First-principles data

According to PBEsol, intermetallic BaCd4La in F-43m has a D(E) averaged from about 0.2 eV below to about 0.2 eV above E_F of 0.673 states/eV per atom.
According to PBEsol, LuScInN3 in Imm2 has a mean atomic volume of 12.3 Å³ per atom.